DFT results

r2SCAN+D3(BJ) predicts that I substituting for Te (site 2 of 2) in In4Te2SeS in R3m (1 in 8) (remark: doubtful) has an energy of substitution of 0.61 eV.
r²SCAN gives Fe substituting for Mn (Fe<sub>Mn</sub>) in manganese aluminum boride in P4/mbm (1 out of 12) an average DOS within approximately ±0.4 eV of the Fermi level of 0.343 states/eV per atom, a near-E<sub>F</sub> spin polarization of 53.79 %, a M<sub>tot</sub> per cell of 6.926 μ_B and a largest single-site spin moment (m<sub>max</sub>) of 1.639 μ_B.
SOGGA predicts that Fe substituting for Ge in Ba2GeSe4 in P21/m (1 in 4) has a M<sub>tot</sub> per cell of 4 μ_B and a largest single-site spin moment (m<sub>max</sub>) of 3.013 μ_B.
r²SCAN predicts that a substitutional Si dopant (Si<sub>Ti</sub>) (11-fold site) in omega-titanium (1 out of 36) has an average DOS within approximately ±0.4 eV of the Fermi level of 1.027 states/eV per atom.
PBEsol gives a freestanding sheet of ZrHfS<sub>2</sub>Te<sub>2</sub> a WF of 5.08 eV.
r²SCAN predicts that the (0 0 1) facet of MnSbSe<sub>2</sub>Br in Pnma (12.7 Å thick film) (remark: not the ground state) has an electron affinity of 4.27 eV.
r²SCAN predicts that CuCo<sub>2</sub>Ti<sub>3</sub> in P-3m1 has a v<sub>t</sub> (polycrystal) of 3.252 km s⁻¹ and a Debye characteristic temperature from elastic data of 451.7 K.
N12-SX predicts that the (1 0 0) facet of HgRb<sub>2</sub>GeSe<sub>4</sub> in I-4 (15.5 Å thick film) has an electron affinity of 3.42 eV.
r2SCAN+rVV10 gives a freestanding sheet of Mn<sub>3</sub>CrTe<sub>8</sub> in R-3m (1L) a calculated band gap of 0.00 eV.
r2SCAN+D3(BJ) gives ordered SnSe<sub>1.5</sub>Te<sub>0.5</sub> in Cc (remark: doubtful: it includes the strain energy of another functional's geometry) a ΔE<sub>f</sub> of -0.32 eV atom⁻¹.
r2SCAN+D3(BJ) gives a neutral Ta-on-W antisite in TaWS4 in Pmmn (24-atom cell) an average DOS within approximately ±0.4 eV of the Fermi level of 0.447 states/eV per atom.
PBEsol0 gives Sn2PbGe2STe4 in P1 a calculated band gap of 1.39 eV.
r²SCAN predicts that the (0 1 0) facet of Ag<sub>2</sub>Sr<sub>2</sub>Ge in C2/c (11.9 Å thick film) has a surface energy σ of 0.74 J/m^2.
PBEsol gives MnW<sub>2</sub>Ti in F-43m an a-axis length of 6.109 Å, a density ρ of 13.71 g cm⁻³, an average nearest-neighbor distance ⟨d<sub>NN</sub>⟩ of 2.645 Å and a smallest interatomic separation of 2.645 Å.
r²SCAN gives a neutral Si vacancy defect (Vac<sub>Si</sub>) in titanium monosilicide in Cmmm (supercell size: 32 atoms, chemical potential limit: Ti-rich) a ΔE<sub>f</sub> of 0.80 eV.
PBEsol gives the (1 0 0) facet of NbMnO<sub>4</sub> in I-4m2 (7.8 Å thick film) an average nearest-neighbor distance ⟨d<sub>NN</sub>⟩ of 1.890 Å, a film thickness measured between the outermost atomic centers of 6.552 Å and a smallest interatomic separation of 1.798 Å.
HSE06 predicts that the (100) surface of MgCd4S5 in I-4m2 (6.2 Å film) has a calculated band gap of 2.84 eV.
r2SCAN+D3(BJ) predicts that Te substituting for Br (Te<sub>Br</sub>) in PtCs<sub>2</sub>Cl<sub>2</sub>Br<sub>2</sub> in Pmm2 (1 out of 8) has a M<sub>tot</sub> per cell of 1 μ_B and a largest single-site spin moment (m<sub>max</sub>) of 0.338 μ_B.
PBEsol predicts that PtRh<sub>3</sub> in P6<sub>3</sub>/mmc has an average DOS within approximately ±0.4 eV of the Fermi level of 1.759 states/eV per atom.
PBEsol predicts that Li2MgSnS4 in Pc has a volume of 22.1 Å3/atom.
r²SCAN predicts that the (1 1 0) facet of rock-salt cerium mononitride (7.1 Å thick film) has a surface energy σ of 1.72 J/m^2.
HSE06 predicts that BiInMg<sub>2</sub> in Pmmn (remark: doubtful: it includes the strain energy of another functional's geometry) has a ΔE<sub>f</sub> of -0.09 eV atom⁻¹.
LDA predicts that a neutral Cl vacancy in CsCdTlCl6 in P312 (27-atom cell, from the pure elements) has a ΔE<sub>f</sub> of 1.86 eV.
PBEsol gives the (110) surface of Ru2NiAl3 in P4/mmm (8.4 Å film) an average DOS within approximately ±0.2 eV of the Fermi level of 0.768 states/eV per atom.
HSE06 predicts that Mn<sub>2</sub>PbCl<sub>6</sub> in P-31m has a volume of 26.1 Å3/atom.
PBEsol predicts that the (11-20) surface of RhCo3Ni2 in P3m1 (7.6 Å film) has an average nearest-neighbor distance ⟨d<sub>NN</sub>⟩ of 2.386 Å, a film thickness measured between the outermost atomic centers of 6.565 Å and a smallest interatomic separation of 2.336 Å.
PBEsol predicts that YbCsS<sub>2</sub> in R-3m (remark: 4f levels left out) has a calculated widest DOS gap near the Fermi level E<sub>F</sub> of 1.918 eV and a calculated ε(lowest unoccupied) − ε(highest occupied) of 1.918 eV.
HSE06 gives the (10-10) facet of In<sub>3</sub>CuPt<sub>2</sub>La<sub>3</sub> in P-62m (13.3 Å thick film) a WF of 2.72 eV.
HSE06 gives the (100) surface of CaCo2P2 in P4/nmm (11.5 Å film) a calculated band gap of 0.00 eV.
r²SCAN gives the (11-20) facet of TaTi<sub>3</sub>C<sub>2</sub>N<sub>2</sub> in R-3m (6.1 Å thick film) a surface energy σ of 3.32 J/m^2.
HISS gives the (1 0 0) facet of GaTi<sub>3</sub> in Pmmn (9.2 Å thick film) a WF of 4.52 eV.
r2SCAN+SOC gives MoNb<sub>3</sub>Hf<sub>2</sub>N<sub>6</sub> in Amm2 an average DOS within approximately ±0.4 eV of the Fermi level of 0.326 states/eV per atom.